Simulation summary

compound & symmetry & case & functional & remark & result \\
\hline
tetragonal GdNbO4(101) slab & - & d_slab = 4.7 Å & HSE06 & - & magnetization M 1.17 μB per atom \\
Pd5SnSi & P4/mmm & neutral Sn vacancy, 28-atom cell, from the pure elements & SCAN+rVV10 & doubtful: it includes the strain energy of another functional's geometry & formation enthalpy 3.61 eV \\
MgPdGa(10-10) slab & P-62m, No. 189 & d_slab = 8.5 Å & HSE06 & doubtful: it includes the strain energy of another functional's geometry & surface energy 1.09 J/m2 \\
Y6N5F & C2/m, No. 12 & - & r²SCAN & - & volume per atom 14.7 A^3/atom \\
Ag7Sn & Fm-3m & neutral Sn-on-Ag antisite (next to 10 Ag and 2 Sn), 32-atom cell & r²SCAN & - & electronic density of states near the Fermi level (within about 0.4 eV) 0.276 states/eV per atom \\
TaNb2VN4 & P-6m2, No. 187 & neutral Nb antisite on the vanadium site, 32-atom supercell, referenced to the pure elements & PBEsol & - & formation enthalpy -0.19 eV \\
2H-WS2 & P6_3/mmc, No. 194 & Co at the W position, 1 out of 8 & vdW-DF-cx & doubtful: the moment doesn't fit the electron count, so bands are partly filled on this k-mesh & net spin magnetisation per cell 2.047 Bohr magnetons; maximum local spin moment 1.279 Bohr magnetons \\
ordered Hf0.5Zr0.5As0.5P0.5(11-20) slab & P-3m1, No. 164 & d_slab = 5.5 Å & HSE06 & - & computed band-gap energy 0.00 eV \\
Sn2Ge7Si3 & Cm, No. 8 & Bi at the Sn position (next to 3 Ge and 1 Si), 1 out of 6 & HSE06 & - & computed HOMO-LUMO energy gap ΔEHL 0.000 eV \\
Rb2LiRhBr6(11-20) slab & P-3m1, No. 164 & d_slab = 10.9 Å & HISS & - & computed minimum direct band gap 3.479 eV \\
HfTi2C3 & I4/mmm, No. 139 & neutral Hf vacancy, 30-site supercell & r2SCAN+D3(BJ)+SOC & - & electronic density of states near the Fermi level (within about 0.4 eV) 0.235 states/eV per atom \\
Ca2MgCu4Si3 & C222, No. 21 & Ti at the Ca position, 1 out of 6 & r2SCAN+SOC & doubtful: it includes the strain energy of another functional's geometry & ΔE_sub 1.08 eV \\
SrAg2GaGe(100) slab & I4mm, No. 107 & d_slab = 6.7 Å & PBEsol+D3(BJ) & - & electronic density of states near the Fermi level (within about 0.2 eV) 0.539 states/eV per atom \\
SrScP & - & (100) film, about 10 Å thick (on the ordered crystal's own axes), with Sn for the outermost Sc & vdW-DF3-opt1 & - & workfunction 3.45 eV \\
NbRu3(0001) slab & P6_3/mmc, No. 194 & d_slab = 4.3 Å & HSEsol & doubtful: it includes the strain energy of another functional's geometry & surface energy 2.63 J/m2 \\
Y4O & Pm-3m, No. 221 & F at the O position, 1 out of 8 & r2SCAN+D3(BJ) & - & ΔE_sub 0.58 eV \\
RuPtGa2 & P4/mmm & - & PBEsol & - & electronic density of states near the Fermi level (within about 0.4 eV) 0.308 states/eV per atom \\
ScIrCoGa(110) slab & F-43m, No. 216 & d_slab = 10.7 Å & HSE06 & - & magnetization M 0.26 μB per atom \\
Si5C & Cmc2_1, No. 36 & O at the C position, 1 out of 6 & vdW-DF-cx & - & electronic density of states near the Fermi level (within about 0.4 eV) 0.109 states/eV per atom \\
ordered Si0.75Ge0.25S & Cm, No. 8 & - & PBEsol+D3(BJ) & doubtful: it includes the strain energy of another functional's geometry & formation enthalpy -0.45 eV atom⁻¹ \\
Cs4TlCl5 & I4 & (110) surface, 15.1 Å film & r2SCAN+SOC & doubtful: it includes the strain energy of another functional's geometry & surface energy 0.17 J/m2 \\
Ge2Si(10-10) slab & P-3m1, No. 164 & 10.3 Å film with H-terminated surfaces & PBEsol & - & ionization potential 4.56 eV \\
ordered Sc0.25Al0.75N & P-43m, No. 215 & - & HSE06 & - & ρ 3.327 g cm⁻³; average nearest-neighbour interatomic distance 1.931 Å; a 4.495 Å; mean interatomic distance between aluminum and its 4 nearest neighbouring atoms 1.915 Å; mean interatomic distance between scandium and its 4 nearest neighbouring atoms 2.047 Å \\
Zr2V2Cu3AgGa8 & Fmm2 & - & MACE-MPA-0 (machine-learned potential) & - & volume per atom 16.1 A^3/atom \\